{"formula": "Rb3AlF6", "sg": "I4/m", "case": "neutral Cu interstitial, 30-atom cell", "xc": "DFT (PBEsol)", "maximum atomic displacement in the host lattice [angstrom]": 1.500}
{"formula": "CsCdAs", "sg": "P4/nmm", "xc": "hybrid DFT (HSE06)", "calculated band-gap energy [eV]": 0.85}
{"formula": "NbSn2S6", "sg": "R-3", "case": "neutral Sn-on-Nb antisite, 36-atom cell, from the pure elements", "xc": "PET-OMat-S (machine-learned potential)", "remark": "doubtful: it includes the strain energy of another functional's geometry", "formation enthalpy [eV]": 1.68}
{"formula": "K₂BaThS₄", "sg": "P2/m", "case": "Br_S (next to 2 Ba, 3 K and 1 Th), substitution level 1/16", "xc": "PET-OMat-S (machine-learned potential)", "substitutional energy [eV]": 0.02}
{"formula": "kermesite (Sb2OS2)", "sg": "P-1", "case": "sheet, 2 layers", "xc": "BLYP+D3", "m_h* (harmonic average over directions) [m_e]": 1.741}
{"formula": "Pd8Al", "sg": "I4/mmm", "case": "(001) surface, 7.7 Å film", "xc": "SG4", "remark": "doubtful: it includes the strain energy of another functional's geometry", "surface formation energy [J/m²]": 1.96}
{"formula": "Nb₄AsP₃", "sg": "Pm", "case": "Se_As (site 2 of 2), substitution level 1/4", "xc": "DFT (r2SCAN)", "substitutional energy [eV]": -0.26}
{"formula": "CuTiGe", "sg": "Pnma", "case": "(0 1 0) facet, 7.6 Å thick layer", "xc": "DFT (r2SCAN)", "surface formation energy [J/m²]": 1.90}
{"formula": "Ti2Cu3Al", "sg": "P63/mmc", "case": "Ga substituting for Al, 1 in 6", "xc": "WC", "remark": "doubtful: it includes the strain energy of another functional's geometry", "substitutional energy [eV]": 0.01}
{"formula": "UTcC₂", "sg": "Pnma", "case": "(0 0 1) facet, 11.0 Å thick layer", "xc": "DFT (PBEsol)", "surface formation energy [J/m²]": 3.00}
{"formula": "Pb₂Si₂GeC₃", "sg": "Amm2", "xc": "DFT (r2SCAN)", "average distance from C to its 4 nearest neighbors [angstrom]": 2.122}
{"formula": "YScPd₂", "sg": "Fm3̄m", "case": "neutral Y_Sc, supercell of 32 atoms", "xc": "hybrid DFT (HSE06)", "DOS within ~0.4 eV of E_F [states/eV per atom]": 0.509}
{"formula": "PtPd₉Au₂", "sg": "P4/mmm", "case": "In_Pd (site 2 of 4), substitution level 1/18", "xc": "mTASK", "DOS within ~0.4 eV of E_F [states/eV per atom]": 1.164}
{"formula": "YIrSn", "sg": "Pnma", "case": "Pt substituting for Ir, 1 in 8", "xc": "DFT (r2SCAN)", "substitutional energy [eV]": -0.77}
{"formula": "Rb₄SSe", "sg": "P4/mmm", "case": "neutral Va_S, supercell of 48 atoms", "xc": "DD-r²SCANH", "calculated largest eigenvalue gap in the neighborhood of the Fermi level [eV]": 2.335, "calculated occupied-unoccupied gap [eV]": 1.746}
{"formula": "Hf₂AgAuCu₈", "sg": "P4̄m2", "xc": "GAM", "remark": "doubtful: it includes the strain energy of another functional's geometry", "ΔH_mix relative to HfAuCu₄ (F4̄3m) and HfAgCu₄ (F4̄3m) [meV/atom]": -0.542}
{"formula": "Ba₂In₂O₅ (barium indium oxide)", "sg": "C2/m", "case": "(0 0 1) facet, 5.9 Å thick layer", "xc": "HISS", "electron affinity χ [eV]": 3.15}
{"formula": "RbFeO6I", "sg": "P312", "case": "(11-20) surface, 7.5 Å film", "xc": "r²SCAN+rVV10", "electron affinity χ [eV]": 6.15}
{"formula": "Si₄GeSn₃", "sg": "Pmm2", "case": "Ga_Si (site 3 of 3), substitution level 1/16", "xc": "DFT (PBEsol)", "DOS within ~0.4 eV of E_F [states/eV per atom]": 0.169}
{"formula": "Sc₄IrRh₃Pt₄Zn₄", "sg": "P4̄3m", "xc": "PET-OMat-S (machine-learned potential)", "incompressibility [GPa]": 155}
{"formula": "LuBiO₃", "sg": "Pnma", "case": "(1 0 0) facet, 9.1 Å thick layer", "xc": "DFT (r2SCAN)", "ionization energy [eV]": 5.68}
{"formula": "Cr₄SnSe₈", "sg": "F4̄3m", "case": "neutral Sn_Se (3-fold site), supercell of 26 atoms", "xc": "TM", "DOS within ~0.4 eV of E_F [states/eV per atom]": 0.306, "electron spin polarization in an energy window around E_F [%]": -11.34, "total magnetization of the cell [Bohr magnetons]": 22.18, "maximum spin magnetic moment on a single atom [Bohr magnetons]": 2.950}
{"formula": "Pt3Si", "sg": "I4/mcm", "xc": "r²SCAN+SOC", "mean atomic volume [Å³ per atom]": 14.7}
{"formula": "Mo6Cr7", "sg": "R-3m", "case": "(10-11) surface, 12.3 Å film", "xc": "DFT-LDA", "work function φ [eV]": 4.50}